Simulation summary

Task: estimate the HSE06+D3 result for InBi [P6₃mc, hexagonal].
Answer: E_f 0.05 eV per atom

Task: estimate the DFT (r2SCAN) result for Li₂CaSiO₄ [I4̄2m, tetragonal].
Answer: E_f -2.91 eV per atom

Q: What does r2SCAN+rVV10 give for rock-salt LiBr?
A: The E_f is -1.74 eV per atom.
Experiment gives it a formation enthalpy of -350.2 kJ/mol (298 K).

Task: estimate the r2SCAN+rVV10 result for Sc₂(SO₄)₂(SeO₄) [Pc, monoclinic].
Answer: E_f -2.08 eV per atom

Q: What does DFT (r2SCAN) give for ScRuP [P6̄2m, hexagonal]?
A: The E_f is -1.29 eV per atom.

Task: estimate the DFT (r2SCAN) result for Pr3TiSb5 [P63/mcm].
Answer: E_f -1.07 eV per atom

Q: What does r2SCAN+U give for Mg₂CrO₄ [Fd3̄m, cubic]?
A: The E_f is -2.58 eV per atom.

Task: estimate the DFT (r2SCAN) result for TiCuIn [P6₃/mmc, hexagonal].
Answer: E_f -0.16 eV per atom